In4N2PSb (R3m, #160); r²SCAN+rVV10; density: 6.132 g/cm³; average nearest-neighbour interatomic distance: 2.335 Å; lattice parameter a: 3.567 Å; c-axis length: 47.19 Å; first-shell ⟨d⟩ at the In site: 2.264 Å